First-principles data

hydroxylated m-HfO2(001) (7.6 bridging OH nm⁻²), etch step *Hf + *OH + HBr(g) → *Hf-Br + H2O(g) (HBr turning OH into H2O), 1.06 nm² cell by r2SCAN+rVV10 => zero-point energy contribution to the adsorption energy prior to reaction 0.05 eV, ZPE correction to the reaction energy (separated reactants → separated products) 0.05 eV
bare Si(100), with buckled dimers (p(2×2)), surface Si atom (bonded to 3 Si, and to F of the adsorbate; 0.3 Å below the adsorbate-free surface's top heavy atom) beside reacted SiF4 (split into F3Si (on Si) and F (on Si)), coverage 0.85 per nm² by PBEsol ΔSCF on r2SCAN+rVV10 geometries (remark: its lab check passed, but had no case like this; other products may be lower) => binding energy Eb of the silicon 2p3/2 level with respect to the vacuum level of the surface without adsorbates (calibrated to one measured line) 105.40 eV, Si 2p3/2 CLS relative to the substrate component 1.06 eV
H-decorated O vacancy near the interface of amorphous HfO2 on amorphous InGaZn4O7, 0.1 Å into the amorphous InGaZn4O7 from interface 2 by HSE06 (remark: one site in one model; a lower structure may be missing; the passivant doesn't stay bonded at the defect; includes a wider rearrangement of the stack; its depth differs with its charge; not checked against measurements) => energy required to remove the H atom to a free atom, with the Fermi level at the VBM of amorphous InGaZn4O7 5.59 eV, binding energy with respect to atomic H (positive = exothermic binding) at EF = EV + Eg/2 of amorphous InGaZn4O7 4.36 eV, energy required to remove the H atom to a free atom, with the Fermi level at the CBM of amorphous InGaZn4O7 3.12 eV
gas-phase dissociation YEtCl2 → YCl2 + C2H5 by PBE0-D3(BJ)//ωB97X-D3(BJ) (remark: not checked against measurements) => 0 K bond dissociation energy 2.71 eV